According to HSE06 hybrid DFT, Ge-site Pb in Ni₂Ge (P6₃/mmc, No. 194) (site fraction 1/12) (remark: doubtful: it includes the strain energy of another functional's geometry) has a substitutional energy of 1.8 eV.
At the DFT (PBEsol) level, the (100) surface of LuInO3 (Pnma) (11.4 Å film) shows an electron affinity χ of 4.1 eV.
According to HSE06 hybrid DFT, a thin (112̄0)-oriented layer of SrHgO₂ (approximately 12 Å thick, with Cd on the outermost Hg sites) has an IP of 5.3 eV.
According to MACE-MPA-0 (machine-learned potential), neutral H in an interstitial position in Be₁₂Au (I4/mmm, No. 139) (in the gold-rich limit, using a cell of 52 atoms) has an energy of formation of 1.0 eV.
At the rev-vdW-DF2 level, TiTaC₂ (P4/mmm, No. 123) (remark: doubtful) shows a density of electronic states g(E) within roughly 0.4 eV on either side of the Fermi level of 0.270 states/eV per atom.
At the r2SCAN meta-GGA level, the (110) surface of IrNiCuAl (F-43m) (4.1 Å film) shows a density of electronic states g(E) within roughly 0.2 eV on either side of the Fermi level of 0.914 states/eV per atom.
At the PET-MAD-S 1.6 (machine-learned potential) level, the (100) face of monoclinic NiTi (5.6 Å thick layer) shows a surface energy per unit area of 2.4 J/m^2.
According to MACE-MPA-0 (machine-learned potential), the (100) face of ScFeSi (I4/mmm, No. 139) (9.6 Å thick layer) has a surface energy per unit area of 1.9 J/m^2.